According to PBEsol, random vacancies on the Si sublattice of tungsten silicide (space group I4/mmm) (3.2 per 100 lattice sites, or 5% of the Si sites) has a shortest distance from W to the nearest W of 3.10 Å, a shortest distance from W to the nearest Si of 2.51 Å and a shortest distance from Si to the nearest Si of 2.52 Å.